[PBEsol] ZrSnS4 in Cmmm: V/N = 22.7 Å³/atom
[PBEsol] tetragonal BaMg4 in I4/mmm: V/N = 31.0 Å³/atom
[PET-MAD-S 1.6 (machine-learned potential)] GeSi2O6 in C222: V/N = 14.5 Å³/atom
[r2SCAN] trigonal GeSiCSn in P3m1: V/N = 18.1 Å³/atom